Simulation summary

HSE06 predicts that C$_2$SiTi (space group No. 156) (under uniaxial strain of -3% in the [0001] direction) has a calculated minimum direct band gap of 1.766 eV, a strain energy E$_s$ of 4.868 meV per atom and a uniaxial stress (tension positive) of -3.983 GPa.
PBEsol predicts that α-tungstic oxide (space group No. 130) (under uniaxial strain of +3% in the [110] direction, other dimensions fixed) has a strain energy E$_s$ of 12.68 meV per atom and a uniaxial stress (tension positive) of 9.827 GPa.
HSE06 predicts that In$_3$Rh$_2$ (space group No. 164) (under uniaxial strain of -2.4% in the [0001] direction) has a lowest q = 0 optical phonon frequency ν$_{opt}$ (minus sign if imaginary) of 104.9 1/cm.
PBEsol predicts that AlO$_4$ScZn (space group No. 160) (under uniaxial strain of +1.2% in the [0001] direction) has a strain energy E$_s$ of 0.977 meV per atom and a uniaxial stress (tension positive) of 2.682 GPa.
LDA predicts that Na2AlGaS4 (space group I-4) has a lowest q = 0 optical phonon frequency ν$_{opt}$ (minus sign if imaginary) of 93.07 1/cm, a ⟨ε$_∞$⟩ of 4.570, a n$_∞$ (orientational average) of 2.138 and a double refraction (n$_e$ − n$_o$) of -0.007.
optPBE-vdW gives AlB2N3 (space group Imm2) (-1% uniaxial strain along [010]) a strain energy E$_s$ of 1.379 meV per atom and a uniaxial stress (tension positive) of -5.797 GPa.
HSE06 predicts that Pd4TeSe7 (space group P3m1) has a formation energy from the elements of -0.3 eV atom⁻¹.
MACE-MPA-0 (machine-learned potential) predicts that Ba$_2$PbSiZn$_2$ (space group No. 187) has a lowest q = 0 optical phonon frequency ν$_{opt}$ (minus sign if imaginary) of 19.97 1/cm.
LDA predicts that Al$_4$SrY (space group No. 216) has a ν (Hill average) of 0.207, a longitudinal acoustic velocity (polycrystalline average) of 6.042 km s⁻¹, a transverse elastic wave velocity in the polycrystal of 3.673 km s⁻¹ and a θ$_D$ from the mean sound velocity of 440.4 K.
HISS predicts that Li$_3$Se$_2$TaTe$_2$ (space group No. 35) has a calculated minimum direct band gap of 3.441 eV, an orientationally averaged effective hole mass (harmonic average) of 1.123 mₑ, a G$_H$ of 5.31 GPa, an isotropic Young's modulus in the Voigt–Reuss–Hill (VRH) scheme of 13.37 GPa, a ν (Hill average) of 0.258 and a longitudinal acoustic velocity (polycrystalline average) of 2.080 km s⁻¹.
LAK predicts that scandium oxysulphide (space group No. 164) (remark: doubtful) has an orientationally averaged effective hole mass (harmonic average) of 0.819 mₑ.
r²SCAN gives CaCl$_6$GeNa$_2$ (space group No. 146) ((0001) biaxial strain, ε = -0.75%) a lattice strain perpendicular to the (0001) planes of 0.867 %.